Calculated properties

1. Ru(0001)-(1×1)-H with H in all fcc hollows, C atom (in C8H23N2Si; bonded to 3 H and C; 4.0 Å above the adsorbate-free surface's top heavy atom; one of 2 alike) of reacted SiH2(NEt2)2 (turned into C8H23N2Si (with H from the slab, on Ru)), coverage 0.63 per nm²: r²SCAN ΔSCF on r²SCAN+rVV10 geometries (remark: not checked against measurements; other products may be lower) initial-state part of the C 1s shift (relative to C bonded to 3 H and C in gaseous SiH2(NEt2)2, after adding the adsorbate-free surface's work function) 2.01 eV